DFT results

At the DFT-r2SCAN level, an In atom (bonded to 5 O; 3.86 Å from the defect) at interstitial H (charge -1; as a hydroxyl; nearest metals Ga at 2.3 Å, Zn at 2.4 Å, In at 2.6 Å, Zn at 2.9 Å and In at 3.0 Å) in InGaZnO4 in a low-density amorphous state at 4.75 g/cm³ (remark: not checked against measurements; a learned potential made the glass; metals trap two of the electrons, and in HSE06 such forms are almost never as stable as charge +1; without the cell's charged background, about 0.2 eV higher per unit of positive charge; with the core hole its sign may differ) shows an initial-state indium 1s core-electron binding energy minus its mean value in the film without defects of 0.65 eV and a defect-induced initial-state shift in the In 1s binding energy of the same atom of -0.06 eV.